Calculated properties

* LaCuS2 (R-3m): DFT-PBEsol lattice parameter along the a axis 4.385 Å, c-axis lattice parameter 20.68 Å, D_calc 3.855 g cm⁻³, average nearest-neighbor distance 2.292 Å, mean nearest-neighbour distance of S 2.100 Å; vs observed: LaCuS2 (monoclinic, P21/c): density = 5.3 g/cm³ (single crystal, X-ray density)
* LiInSi2O6 clinopyroxene, Ga_Si center, 1 in 8: DFT-PBEsol lattice parameter along the a axis 9.829 Å, b 9.145 Å, c-axis lattice parameter 5.447 Å, average nearest-neighbor distance at the 4-coordinate dopant site 1.825 Å, per-atom volume change ΔV/V_0 1.357 %
* ordered AlP0.4As0.4Sb0.2 (Cm): DFT-HSE06 lattice parameter along the a axis 13.34 Å, b 4.025 Å, c-axis lattice parameter 9.861 Å, D_calc 3.377 g cm⁻³, average nearest-neighbor distance 2.426 Å, β (conventional cell) 119.5 deg
* CsLi2BiBr6 (R-3), Ge_Bi center, 1 in 4: DFT-r2SCAN lattice parameter along the a axis 6.953 Å, c-axis lattice parameter 26.23 Å, average nearest-neighbor distance at the 6-coordinate dopant site 2.654 Å, per-atom volume change ΔV/V_0 -1.992 %
* Ta2WMoO11 (R3m): r2SCAN+rVV10 lattice parameter along the a axis 5.642 Å, c-axis lattice parameter 24.95 Å, D_calc 5.923 g cm⁻³, average nearest-neighbor distance 1.807 Å, average interlayer distance d 8.316 Å
* Co3Ag (P-6m2): DFT-r2SCAN lattice parameter along the a axis 2.614 Å, c-axis lattice parameter 8.472 Å
* delta-molybdenum mononitride (P6_3mc), Ir_Mo center (site 1 of 2), 4.17% Ir: DFT-r2SCAN lattice parameter along the a axis 5.742 Å, c-axis lattice parameter 5.645 Å, average nearest-neighbor distance at the 6-coordinate dopant site 2.233 Å, per-atom volume change ΔV/V_0 0.306 %
* Sr2MgGa3Al4 (C222), Si_Ga center (5-fold site), 1 in 9: DFT-r2SCAN lattice parameter along the a axis 6.225 Å, b 6.261 Å, c-axis lattice parameter 11.21 Å, average nearest-neighbor distance at the 5-coordinate dopant site 2.611 Å, per-atom volume change ΔV/V_0 -0.309 %
* B-niobium pentoxide, Ge_O center (next to 3 Nb), 1 in 20: DFT-HSE06 lattice parameter along the a axis 12.84 Å, b 5.079 Å, c-axis lattice parameter 5.646 Å, average nearest-neighbor distance at the 3-coordinate dopant site 2.297 Å, per-atom volume change ΔV/V_0 6.144 %
* wolframite-type NiMoO4 (P2/c), Fe substituting for Ni, 1 in 4: DFT-r2SCAN (remark: not the ground state) lattice parameter along the a axis 4.586 Å, b 5.662 Å, c-axis lattice parameter 4.878 Å, average nearest-neighbor distance at the 6-coordinate dopant site 2.045 Å, per-atom volume change ΔV/V_0 0.671 %
* V2GaC MAX phase, Fe_V center, 25% Fe: DFT-r2SCAN lattice parameter along the a axis 2.919 Å, c-axis lattice parameter 12.51 Å, average nearest-neighbor distance at the 3-coordinate dopant site 1.973 Å, per-atom volume change ΔV/V_0 -2.090 %
* BaSnTi2O6 (P4mm), N_O center (site 4 of 4), 1 in 24: DFT-PBEsol lattice parameter along the a axis 3.838 Å, c-axis lattice parameter 8.778 Å, average distance from the impurity site to its closest neighbour 1.837 Å, per-atom volume change ΔV/V_0 1.611 %